Computed values

1. Sc₂ZrN₂ (112̄0) surface (R3̄m, rhombohedral), 11.2 Å film: r²SCAN+SOC calculated band gap 0.00 eV
2. Gd2ZrO5 (Cmcm), (001) surface, 10.9 Å film: DFT-HSE06 calculated band gap 3.94 eV
3. K₃Cl₂I (112̄0) surface (P3̄m1, trigonal), 11.4 Å film: DFT-r2SCAN calculated band gap 4.28 eV
4. CoNiCu₄ (112̄0) surface (P3m1, trigonal), 6.2 Å film: DFT-HSE06 calculated band gap 0.00 eV